formula	space group	theory	formation energy referenced to the F4̄3m phases of TaPtAl and TaPtIn [meV per atom]
cubic ordered TaPtAl₀.₂₅In₀.₇₅	P4̄3m	r2SCAN+SOC	1.732